Cu2MnSnSe2S2 [C2, #5] | r2SCAN meta-GGA | principal EFG component V_zz at the Cu site: -1.67 ×10²¹ V/m² | η_Q(Cu): 0.53 | Cu quadrupolar coupling constant C_Q (absolute value): 8.87 MHz | highest NQR transition frequency for Cu: 4.64 MHz | principal EFG component V_zz at the Mn site: 1.41 ×10²¹ V/m² | η_Q(Mn): 0.68